Calculated properties

formula & case & functional & remark & result \\
\hline
amorphous InGaZnO4 (cooled at 270 K/ps) & O atom (bonded to 2 In and 1 Zn; to 2 In and 2 Zn without the defect; 2.32 Å from the defect) at an O vacancy holding one H (charge -1; as H on metal; the missing O was bonded to 2 In and 1 Ga; nearest metals Zn at 1.7 Å, In at 2.0 Å, In at 2.5 Å, Zn at 3.0 Å and Ga at 3.5 Å) & DFT (r2SCAN) & such values missed their lab check; a learned potential made the glass; it may ionize in a larger cell; metals trap two of the electrons, and in HSE06 such forms are almost never as stable as charge +1 & nuclear quadrupole coupling constant C_Q of ¹⁷O 6.24 MHz; EFG asymmetry parameter η 0.29 \\
a-InGaZnO (In:Ga:Zn = 3:1:2) & O atom (bonded to 1 In, 1 Ga and 2 Zn at 1.84 to 2.48 Å), defect-free, quenched sample 4 & r²SCAN with semicore states & such values missed their lab check; a learned potential made the glass & nuclear quadrupole coupling constant C_Q of ¹⁷O 4.20 MHz \\
amorphous In-Ga oxide (In:Ga = 1:1) & O atom (bonded to 2 In and 1 Ga; 2.48 Å from the defect) at interstitial H (charge -1; as H on metal; nearest metals Ga at 1.7 Å, In at 2.0 Å, In at 2.7 Å, Ga at 3.0 Å and In at 3.6 Å) & HSE06 on r²SCAN geometries & such values missed their lab check; a learned potential made the glass; usually not the lowest form at this charge & nuclear quadrupole coupling constant C_Q of ¹⁷O -3.10 MHz \\
amorphous In-Ga-Zn oxide (In:Ga:Zn = 1:1:2) & O atom (bonded to 1 Ga and 3 Zn at 1.90 to 2.08 Å), defect-free, quenched sample 2 & r²SCAN with semicore states & such values missed their lab check; a learned potential made the glass & nuclear quadrupole coupling constant C_Q of ¹⁷O -1.38 MHz \\
amorphous In-Ga oxide (In:Ga = 3:1) & O atom (bonded to 4 In at 2.14 to 2.31 Å), defect-free, quenched sample 3 & DFT (r2SCAN) & such values missed their lab check; a learned potential made the glass & nuclear quadrupole coupling constant C_Q of ¹⁷O 2.28 MHz; EFG asymmetry parameter η 0.59 \\
a-InGaZnO (In:Ga:Zn = 10:1:1) & O atom (bonded to 3 In at 2.05 to 2.07 Å), defect-free, quenched sample 3 & LAK on r²SCAN geometries & such values missed their lab check; a learned potential made the glass & nuclear quadrupole coupling constant C_Q of ¹⁷O 5.18 MHz \\
amorphous In-Ga-Zn oxide (In:Ga:Zn = 2:1:2) & O atom (bonded to 3 In; 3.40 Å from the defect) at an O vacancy holding one H (charge +1; as H on metal; the missing O was bonded to 3 In and 1 Ga; nearest metals Ga at 1.9 Å, In at 2.2 Å, In at 2.4 Å, In at 2.5 Å and Ga at 3.4 Å) & DFT (r2SCAN) & such values missed their lab check; a learned potential made the glass & nuclear quadrupole coupling constant C_Q of ¹⁷O 5.52 MHz; EFG asymmetry parameter η 0.15 \\
amorphous form of In2O3 & O atom (bonded to 4 In; 3.58 Å from the defect) at interstitial H (charge -1; as H on metal; nearest metals In at 1.9 Å, In at 2.0 Å, In at 2.9 Å, In at 3.1 Å and In at 3.1 Å) & LAK on r²SCAN geometries & such values missed their lab check; a learned potential made the glass; usually not the lowest form at this charge & nuclear quadrupole coupling constant C_Q of ¹⁷O 2.56 MHz \\
a-InGaZnO (In:Ga:Zn = 4:2:3) & O atom (bonded to 2 In, 1 Ga and 1 Zn at 1.94 to 2.20 Å), defect-free, quenched sample 4 & HSE06 on r²SCAN geometries & such values missed their lab check; a learned potential made the glass & nuclear quadrupole coupling constant C_Q of ¹⁷O 1.62 MHz \\
a-InGaZnO (In:Ga:Zn = 1:1:4) & O atom (bonded to 1 In and 3 Zn; 3.08 Å from the defect) at interstitial H (charge +1; as a hydroxyl; nearest metals Zn at 2.3 Å, Ga at 2.5 Å, Zn at 2.5 Å, In at 2.6 Å and Zn at 2.9 Å) & HSE06 on r²SCAN geometries & such values missed their lab check; a learned potential made the glass; includes a lasting rearrangement of the glass & nuclear quadrupole coupling constant C_Q of ¹⁷O -3.31 MHz \\
a-InGaZnO (In:Ga:Zn = 2:2:1) & O atom (bonded to 1 In, 1 Ga and 1 Zn; 3.31 Å from the defect) at interstitial H (charge -1; as a hydroxyl; nearest metals Ga at 2.4 Å, Zn at 2.4 Å, Ga at 2.6 Å, In at 2.8 Å and Zn at 2.9 Å) & DFT (r2SCAN) & such values missed their lab check; a learned potential made the glass; it may ionize in a larger cell; metals trap two of the electrons, and in HSE06 such forms are almost never as stable as charge +1 & nuclear quadrupole coupling constant C_Q of ¹⁷O 4.30 MHz; EFG asymmetry parameter η 0.77 \\
amorphous In-Ga-Zn oxide (In:Ga:Zn = 1:2:1) & O atom (bonded to 2 In and 1 Ga; 2.81 Å from the defect) at an O vacancy holding one H (charge +1; as H on metal; the missing O was bonded to 2 In and 1 Ga; nearest metals In at 2.0 Å, In at 2.1 Å, Ga at 3.0 Å, In at 3.3 Å and Zn at 3.3 Å) & HSE06 on r²SCAN geometries & such values missed their lab check; a learned potential made the glass & nuclear quadrupole coupling constant C_Q of ¹⁷O 3.36 MHz \\
a-InGaZnO (In:Ga:Zn = 3:1:1) & O atom (bonded to 3 In and 1 Zn; 3.73 Å from the defect) at an O vacancy (charge +2; the missing O was bonded to 1 In and 3 Zn; nearest metals Zn at 2.2 Å, Zn at 2.6 Å, In at 2.7 Å, Zn at 2.7 Å and Zn at 3.3 Å) & LAK on r²SCAN geometries & such values missed their lab check; a learned potential made the glass & nuclear quadrupole coupling constant C_Q of ¹⁷O 2.62 MHz \\